Calculated properties

1. junction between Si1−xGex (x = 0.96875) and Ge on a (001) Si0.375Ge0.625 substrate: HSE06 + SOC conduction band offset ΔEc (positive if lower in the first layer) -0.00329 eV, valence band offset ΔEv (positive if lower in the second layer) -0.0309 eV, calculated Eg(first layer) 0.729 eV, calculated Eg(second layer) 0.695 eV
2. Ge0.875Sn0.125/Si0.09375Ge0.90625 on Ge(001): HSE06 + SOC conduction band offset ΔEc (positive if lower in the first layer) 0.0803 eV, valence band offset ΔEv (positive if lower in the second layer) 0.313 eV, calculated Eg(second layer) 0.776 eV
3. junction between In0.1875Al0.6875Ga0.125P and AlP on a (001) In0.1875Al0.6875Ga0.125P substrate: HSE06 + SOC conduction band offset ΔEc (positive if lower in the first layer) -0.226 eV, valence band offset ΔEv (positive if lower in the second layer) 0.129 eV, calculated Eg(first layer) 2.20 eV, calculated Eg(second layer) 2.10 eV
4. junction between MgxZn1−xO (x = 0.125) and Mg0.25Cd0.25Zn0.5O on a (10−10) Mg0.125Zn0.875O substrate: HSE06 + SOC conduction band offset ΔEc (positive if lower in the first layer) -0.396 eV, calculated Eg(first layer) 2.74 eV, calculated Eg(second layer) 2.47 eV
5. junction between In0.1875Al0.125Ga0.6875As and Al0.25Ga0.75As0.8125Sb0.1875 on a (001) GaAs substrate: HSE06 + SOC conduction band offset ΔEc (positive if lower in the first layer) 0.287 eV, valence band offset ΔEv (positive if lower in the second layer) -0.148 eV, calculated Eg(first layer) 1.23 eV, calculated Eg(second layer) 1.37 eV
6. junction between ZnS0.25Se0.4375Te0.3125 and Ge on a (110) Ge substrate: HSE06 + SOC (remark: this method failed a lab check: barrier for electrons) conduction band offset ΔEc (positive if lower in the first layer) -0.116 eV
7. Ge0.875Sn0.125/Si0.03125Ge0.96875 on Ge0.9Sn0.1(001): HSE06 + SOC conduction band offset ΔEc (positive if lower in the first layer) 0.183 eV, valence band offset ΔEv (positive if lower in the second layer) 0.0848 eV, calculated Eg(first layer) 0.280 eV, calculated Eg(second layer) 0.548 eV
8. Al0.3125Ga0.6875As0.6875P0.3125/AlAs on GaAs(001): HSE06 + SOC conduction band offset ΔEc (positive if lower in the first layer) -0.207 eV, valence band offset ΔEv (positive if lower in the second layer) 0.308 eV, calculated Eg(first layer) 1.87 eV, calculated Eg(second layer) 1.97 eV
9. junction between GaSb and In0.5Ga0.5As0.875Sb0.125 on a (001) GaSb substrate: HSE06 + SOC conduction band offset ΔEc (positive if lower in the first layer) -0.789 eV, valence band offset ΔEv (positive if lower in the second layer) 0.297 eV, calculated Eg(first layer) 0.589 eV, calculated Eg(second layer) 0.0971 eV
10. junction between CdSe1−xTex (x = 0.375) and CdSe on a (001) ZnTe substrate: HSE06 + SOC conduction band offset ΔEc (positive if lower in the first layer) -0.179 eV, valence band offset ΔEv (positive if lower in the second layer) 0.493 eV, calculated Eg(first layer) 1.07 eV, calculated Eg(second layer) 1.38 eV
11. junction between Si1−xGex (x = 0.90625) and Ge on a (001) Si substrate: HSE06 + SOC conduction band offset ΔEc (positive if lower in the first layer) 0.0521 eV, valence band offset ΔEv (positive if lower in the second layer) -0.110 eV, calculated Eg(first layer) 0.513 eV, calculated Eg(second layer) 0.455 eV
12. junction between PbSnO3 and KNbO3 on a (001) Y0.5Bi0.5ScO3 substrate: a dielectric-dependent hybrid + SOC (remark: this method failed a lab check: barrier for electrons) conduction band offset ΔEc (positive if lower in the first layer) -0.677 eV